Computed values

optB88-vdW on rev-vdW-DF2 geometries predicts that an ordered monolayer of the thiol C12H26S (R-SH → RS* + H*, R = dodecyl, H* on a surface anion) on clean hexagonal La2O3(0001) slab (remark: not checked against measurements; a small difference, which magnifies errors; at one density or more, includes a rearrangement of the surface) has a ΔE per added molecule (2.99 → 3.74 molecules/nm², ΔE < 0 favorable) of -4.0 eV and a ΔE per added molecule (3.74 → 4.99 molecules/nm², ΔE < 0 favorable) of 0.2 eV.
rev-vdW-DF2 gives an ordered monolayer of the carboxylic acid C7H5F9O2 (R-COOH → RCOO* + H*, R = 1H,1H,2H,2H-perfluorohexyl, H* on a surface anion) on bare rutile SnO2(110) (remark: not checked against measurements; sensitive to the slab's thickness; a small difference, which magnifies errors) a ΔE per added molecule (1.86 → 2.33 molecules/nm², ΔE < 0 favorable) of -2.8 eV and a ΔE per added molecule (2.33 → 3.11 molecules/nm², ΔE < 0 favorable) of -1.8 eV.
BEEF-vdW on rev-vdW-DF2 geometries gives an ordered monolayer of the thiol C12H26S (R-SH → RS* + H*, R = dodecyl, H* on a surface anion) on bare α-Al2O3(1-102) slab (remark: not checked against measurements; a small difference, which magnifies errors) a ΔE per added molecule (2.74 → 4.11 molecules/nm², ΔE < 0 favorable) of -1.7 eV.
rev-vdW-DF2 predicts that an ordered monolayer of the phosphonic acid C10H6F17O3P (R-PO(OH)2 → RPO3H* + ½ H2, R = 1H,1H,2H,2H-perfluorodecyl) on bare Cu(111) (remark: not checked against measurements; a small difference, which magnifies errors) has a ΔE per added molecule (2.60 → 3.04 molecules/nm², ΔE < 0 favorable) of -3.8 eV.
optB88-vdW on rev-vdW-DF2 geometries predicts that an ordered monolayer of the amine C6H7N (R-NH2 → RNH2*, R = phenyl) on clean Pd(111) (remark: not checked against measurements; r2SCAN+rVV10's magnetism here may be an artefact; a small difference, which magnifies errors; at one density or more, not every molecule is bonded to the surface) has a ΔE per added molecule (3.81 → 4.36 molecules/nm², ΔE < 0 favorable) of -0.8 eV.
BEEF-vdW on rev-vdW-DF2 geometries gives an ordered monolayer of the thiol C8H18S (R-SH → RS* + ½ H2, R = octyl) on clean Ni(111) (remark: not checked against measurements; a small difference, which magnifies errors) a ΔE per added molecule (3.85 → 4.81 molecules/nm², ΔE < 0 favorable) of -2.0 eV and a ΔE per added molecule (4.81 → 5.50 molecules/nm², ΔE < 0 favorable) of -1.9 eV.
BEEF-vdW on rev-vdW-DF2 geometries gives an ordered monolayer of the thiol C6H5F9S (R-SH → RS* + H*, R = 1H,1H,2H,2H-perfluorohexyl, H* on a surface anion) on uncovered (10-10) surface of hexagonal wurtzite-type ZnO (remark: not checked against measurements; a small difference, which magnifies errors) a ΔE per added molecule (1.99 → 2.39 molecules/nm², ΔE < 0 favorable) of -2.0 eV and a ΔE per added molecule (2.39 → 2.98 molecules/nm², ΔE < 0 favorable) of -2.2 eV.
r2SCAN+rVV10 on rev-vdW-DF2 geometries gives an ordered monolayer of the thiol C2H6S (R-SH → RS* + ½ H2, R = ethyl) on clean Ir(111) (remark: not checked against measurements; a thicker slab probably binds a little more strongly; a small difference, which magnifies errors) a ΔE per added molecule (3.93 → 4.49 molecules/nm², ΔE < 0 favorable) of -1.7 eV and a ΔE per added molecule (4.49 → 5.24 molecules/nm², ΔE < 0 favorable) of -1.3 eV.
r2SCAN+rVV10 on rev-vdW-DF2 geometries gives an ordered monolayer of the sulfonic acid C8H18O3S (R-SO3H → RSO3* + ½ H2, R = octyl) on bare Ag(111) (remark: not checked against measurements; a small difference, which magnifies errors) a ΔE per added molecule (3.47 → 3.97 molecules/nm², ΔE < 0 favorable) of -2.1 eV and a ΔE per added molecule (3.97 → 4.63 molecules/nm², ΔE < 0 favorable) of -2.0 eV.
rev-vdW-DF2 gives an ordered monolayer of the phosphonic acid C11H26NO3P (R-PO(OH)2 → RPO3H* + H*, R = 11-aminoundecyl, H* on a surface anion) on bare (10-10)-oriented GaN surface (remark: not checked against measurements; a small difference, which magnifies errors; at one density or more, protons moved, so the layer isn't quite the equation's product) a ΔE per added molecule (2.43 → 3.04 molecules/nm², ΔE < 0 favorable) of -6.4 eV and a ΔE per added molecule (3.04 → 4.06 molecules/nm², ΔE < 0 favorable) of -2.8 eV.
optB88-vdW on rev-vdW-DF2 geometries gives an ordered monolayer of the carboxylic acid C12H24O2 (R-COOH → RCOO* + ½ H2, R = undecyl) on clean Au(111) (remark: not checked against measurements; without the herringbone reconstruction; a small difference, which magnifies errors) a ΔE per added molecule (3.92 → 4.58 molecules/nm², ΔE < 0 favorable) of -1.4 eV and a ΔE per added molecule (4.58 → 5.49 molecules/nm², ΔE < 0 favorable) of -1.5 eV.
optB88-vdW on rev-vdW-DF2 geometries predicts that an ordered monolayer of the phosphonic acid C2H7O3P (R-PO(OH)2 → RPO3H* + H*, R = ethyl, H* on a surface anion) on bare rutile TiO2(110) (remark: not checked against measurements; sensitive to the slab's thickness; a small difference, which magnifies errors; at one density or more, not every molecule is bonded to the surface; at one density or more, a proton has passed between the heads, so the equation gives their average form; at one density or more, protons moved, so the layer isn't quite the equation's product) has a ΔE per added molecule (3.49 → 5.23 molecules/nm², ΔE < 0 favorable) of -1.2 eV.
rev-vdW-DF2 gives an ordered monolayer of the amine C4H11N (R-NH2 → RNH2*, R = butyl) on bare rutile GeO2(110) (remark: not checked against measurements; sensitive to the slab's thickness; a small difference, which magnifies errors) a ΔE per added molecule (2.80 → 3.74 molecules/nm², ΔE < 0 favorable) of -0.9 eV.
r2SCAN+rVV10 on rev-vdW-DF2 geometries gives an ordered monolayer of the phosphonic acid C4H11O3P (R-PO(OH)2 → RPO3H* + H*, R = butyl, H* on a surface anion) on bare tetragonal SrTiO3(001), SrO-ended (remark: not checked against measurements; a small difference, which magnifies errors; at one density or more, protons moved, so the layer isn't quite the equation's product) a ΔE per added molecule (3.30 → 4.95 molecules/nm², ΔE < 0 favorable) of -2.6 eV.
rev-vdW-DF2 predicts that an ordered monolayer of the carboxylic acid C19H38O2 (R-COOH → RCOO* + ½ H2, R = octadecyl) on bare CoSi2(111), ending in a Si-Co-Si trilayer (remark: not checked against measurements; a small difference, which magnifies errors) has a ΔE per added molecule (3.28 → 4.10 molecules/nm², ΔE < 0 favorable) of -3.8 eV and a ΔE per added molecule (4.10 → 5.47 molecules/nm², ΔE < 0 favorable) of 2.9 eV.
BEEF-vdW on rev-vdW-DF2 geometries gives an ordered monolayer of the silanetriol C6H3F5O3Si (O-H* + R-Si(OH)3 → O-Si(OH)2R* + H2O, R = pentafluorophenyl) on β-Si3N4(0001) surface with 6.0 OH/nm² and 6.0 NH/nm² (remark: not checked against measurements; the silanes aren't cross-linked; the uncoated surface has a lower, rebuilt form; a small difference, which magnifies errors) a ΔE per added molecule (2.00 → 4.00 molecules/nm², ΔE < 0 favorable) of 0.3 eV.
r2SCAN+rVV10 on rev-vdW-DF2 geometries gives an ordered monolayer of the alkene C12H7F17 (Si-H* + R-CH=CH2 → Si-CH2CH2R*, R = 1H,1H,2H,2H-perfluorodecyl) on (110)-oriented silicon passivated with one hydrogen atom on each topmost atom (remark: not checked against measurements; a small difference, which magnifies errors) a ΔE per added molecule (2.39 → 3.19 molecules/nm², ΔE < 0 favorable) of -2.4 eV.
rev-vdW-DF2 gives an ordered monolayer of the sulfonic acid C4H10O3S (R-SO3H → RSO3* + ½ H2, R = butyl) on bare (110)-oriented NiAl surface (remark: not checked against measurements; a small difference, which magnifies errors) a ΔE per added molecule (3.46 → 4.33 molecules/nm², ΔE < 0 favorable) of -1.9 eV.
optB88-vdW on rev-vdW-DF2 geometries gives an ordered monolayer of the alcohol C12H26O (R-OH → RO* + H*, R = dodecyl, H* on a surface anion) on bare (10-10)-oriented AlN surface (remark: not checked against measurements; a small difference, which magnifies errors) a ΔE per added molecule (2.59 → 3.24 molecules/nm², ΔE < 0 favorable) of -4.6 eV and a ΔE per added molecule (3.24 → 4.32 molecules/nm², ΔE < 0 favorable) of -4.6 eV.
r2SCAN+rVV10 on rev-vdW-DF2 geometries predicts that an ordered monolayer of the sulfonic acid C18H38O3S (R-SO3H → RSO3* + ½ H2, R = octadecyl) on clean Rh(111) (remark: not checked against measurements; a small difference, which magnifies errors) has a ΔE per added molecule (3.22 → 4.02 molecules/nm², ΔE < 0 favorable) of -3.8 eV and a ΔE per added molecule (4.02 → 4.60 molecules/nm², ΔE < 0 favorable) of -2.9 eV.
optB88-vdW on rev-vdW-DF2 geometries gives an ordered monolayer of the thiol C10H5F17S (R-SH → RS* + H*, R = 1H,1H,2H,2H-perfluorodecyl, H* on a surface anion) on bare m-ZrO2(001) surface (remark: not checked against measurements; the surface may rebuild to a lower form; a small difference, which magnifies errors; at one density or more, includes a rearrangement of the surface) a ΔE per added molecule (1.86 → 2.48 molecules/nm², ΔE < 0 favorable) of -2.7 eV and a ΔE per added molecule (2.48 → 3.73 molecules/nm², ΔE < 0 favorable) of -2.4 eV.
r2SCAN+rVV10 on rev-vdW-DF2 geometries gives an ordered monolayer of the carboxylic acid C8H8O2 (R-COOH → RCOO* + H*, R = benzyl, H* on a surface anion) on bare (111)-oriented Cu2O surface (remark: not checked against measurements; a non-stoichiometric surface may be more stable; a small difference, which magnifies errors; at one density or more, not every molecule is bonded to the surface; at one density or more, protons moved, so the layer isn't quite the equation's product; at one density or more, includes a rearrangement of the surface) a ΔE per added molecule (3.23 → 4.84 molecules/nm², ΔE < 0 favorable) of -1.4 eV.
optB88-vdW on rev-vdW-DF2 geometries predicts that an ordered monolayer of the phosphonic acid C4H11O3P (R-PO(OH)2 → RPO3H* + ½ H2, R = butyl) on clean Ta(110) (remark: not checked against measurements; a small difference, which magnifies errors) has a ΔE per added molecule (4.35 → 5.21 molecules/nm², ΔE < 0 favorable) of -2.8 eV.
rev-vdW-DF2 predicts that an ordered monolayer of the thiol C8H18S (R-SH → RS* + ½ H2, R = octyl) on clean Al(111) (remark: not checked against measurements; a thicker slab binds a little more weakly; a small difference, which magnifies errors) has a ΔE per added molecule (3.63 → 4.15 molecules/nm², ΔE < 0 favorable) of -1.3 eV and a ΔE per added molecule (4.15 → 4.84 molecules/nm², ΔE < 0 favorable) of -1.5 eV.
optB88-vdW on rev-vdW-DF2 geometries predicts that an ordered monolayer of the thiol C10H5F17S (R-SH → RS* + ½ H2, R = 1H,1H,2H,2H-perfluorodecyl) on clean Pt(111) (remark: not checked against measurements; a small difference, which magnifies errors) has a ΔE per added molecule (2.50 → 3.00 molecules/nm², ΔE < 0 favorable) of -1.9 eV and a ΔE per added molecule (3.00 → 3.75 molecules/nm², ΔE < 0 favorable) of -2.2 eV.
r2SCAN+rVV10 on rev-vdW-DF2 geometries gives an ordered monolayer of the alcohol C12H26O (R-OH → RO* + ½ H2, R = dodecyl) on bare RuAl(110) (remark: not checked against measurements; r2SCAN+rVV10's magnetism here may be an artefact; a small difference, which magnifies errors) a ΔE per added molecule (3.19 → 3.99 molecules/nm², ΔE < 0 favorable) of -2.5 eV and a ΔE per added molecule (3.99 → 5.32 molecules/nm², ΔE < 0 favorable) of -1.5 eV.
optB88-vdW on rev-vdW-DF2 geometries predicts that an ordered monolayer of the carboxylic acid C9H18O2 (R-COOH → RCOO* + ½ H2, R = octyl) on bare Ru(10-10) (remark: not checked against measurements; a small difference, which magnifies errors) has a ΔE per added molecule (3.49 → 4.36 molecules/nm², ΔE < 0 favorable) of -3.1 eV.
rev-vdW-DF2 predicts that an ordered monolayer of the thiol C8H18S (R-SH → RS* + ½ H2, R = octyl) on clean β-Mo2N(001) slab (remark: not checked against measurements; r2SCAN+rVV10's magnetism here may be an artefact; the uncoated surface has a lower, rebuilt form; a small difference, which magnifies errors) has a ΔE per added molecule (3.69 → 5.54 molecules/nm², ΔE < 0 favorable) of -2.2 eV.
optB88-vdW on rev-vdW-DF2 geometries predicts that an ordered monolayer of the sulfonic acid C6H6O3S (R-SO3H → RSO3* + H*, R = phenyl, H* on a surface anion) on bare (110)-oriented RuO2 surface (remark: not checked against measurements; r2SCAN+rVV10's magnetism here may be an artefact; a small difference, which magnifies errors; at one density or more, not every molecule is bonded to the surface; at one density or more, without spin, though the layer may be magnetic) has a ΔE per added molecule (3.40 → 5.10 molecules/nm², ΔE < 0 favorable) of 0.1 eV.